Calculated properties

r²SCAN+U+rVV10 run on V3ICl7 (P3m1) finished: D(E_F) with spin-orbit interaction = 0.30 per eV per atom
r²SCAN run on monoclinic BaIrSn (C2/m, #12) finished: D(E_F) with spin-orbit interaction = 0.40 per eV per atom
r²SCAN run on tetragonal LaRhAgSn₂ (P4/nmm, #129) finished: D(E_F) with spin-orbit interaction = 0.46 per eV per atom
r²SCAN run on FePt (C2/m) finished: D(E_F) with spin-orbit interaction = 0.66 per eV per atom, binding energy per atom relative to free atoms (SOC included) = 5.14 eV atom⁻¹
r²SCAN run on triclinic VRh₈Pt₂ (P1̄, #2) finished: D(E_F) with spin-orbit interaction = 1.25 per eV per atom, binding energy per atom relative to free atoms (SOC included) = 5.34 eV atom⁻¹
r²SCAN run on TlCrIrO6 (P312) finished: D(E_F) with spin-orbit interaction = 0.29 per eV per atom
r²SCAN+rVV10 run on La4GeBiN (Cmcm) finished: D(E_F) with spin-orbit interaction = 0.51 per eV per atom
r²SCAN run on hexagonal NaPt₃B (P6/mmm, #191) finished: D(E_F) with spin-orbit interaction = 0.28 per eV per atom, binding energy per atom relative to free atoms (SOC included) = 5.01 eV atom⁻¹
r²SCAN run on MgCu4Bi (F-43m) finished: D(E_F) with spin-orbit interaction = 0.29 per eV per atom
r²SCAN run on monoclinic Sc₃BiAsO (P2₁/m, #11) finished: D(E_F) with spin-orbit interaction = 0.42 per eV per atom
r²SCAN run on hexagonal BaAu₆In₄ (P6̄, #174) finished: D(E_F) with spin-orbit interaction = 0.43 per eV per atom
r²SCAN run on tetragonal Cu₂Sn (P4/nmm, #129) finished: D(E_F) with spin-orbit interaction = 0.32 per eV per atom
r²SCAN run on tetragonal Ni₄Ir₂GaSi (P4̄m2, #115) finished: D(E_F) with spin-orbit interaction = 0.89 per eV per atom
r²SCAN run on SrCa2YPt (P4/mmm) finished: D(E_F) with spin-orbit interaction = 0.60 per eV per atom
r²SCAN run on FeNiPt2 (Cmmm) finished: D(E_F) with spin-orbit interaction = 0.79 per eV per atom, binding energy per atom relative to free atoms (SOC included) = 5.10 eV atom⁻¹
r²SCAN run on tetragonal Ti₃WNi₂ (P4/mmm, #123) finished: D(E_F) with spin-orbit interaction = 1.08 per eV per atom, binding energy per atom relative to free atoms (SOC included) = 5.33 eV atom⁻¹
r²SCAN run on tetragonal PtAg₃Zn₄ (P4/mmm, #123) finished: D(E_F) with spin-orbit interaction = 0.24 per eV per atom
r²SCAN+rVV10 run on tetragonal Ba₂NiBi₅ (I4mm, #107) finished: D(E_F) with spin-orbit interaction = 0.42 per eV per atom
r²SCAN run on tetragonal Cr₂NiIr₉ (P4/mmm, #123) finished: D(E_F) with spin-orbit interaction = 0.81 per eV per atom, binding energy per atom relative to free atoms (SOC included) = 5.91 eV atom⁻¹
r²SCAN+rVV10 run on monoclinic Bi₂Sn₄Se₇ (C2/m, #12) finished: D(E_F) with spin-orbit interaction = 0.08 per eV per atom
r²SCAN run on HfCu4Ag (F-43m) finished: D(E_F) with spin-orbit interaction = 0.58 per eV per atom
r²SCAN run on tetragonal ScNbSn (P4/nmm, #129) finished: D(E_F) with spin-orbit interaction = 0.61 per eV per atom
r²SCAN run on tetragonal FeRh₁₂Pt₃ (P4/mmm, #123) finished: D(E_F) with spin-orbit interaction = 1.28 per eV per atom, binding energy per atom relative to free atoms (SOC included) = 5.24 eV atom⁻¹
r²SCAN run on tetragonal Ti₂TaAg (P4/mmm, #123) finished: D(E_F) with spin-orbit interaction = 0.70 per eV per atom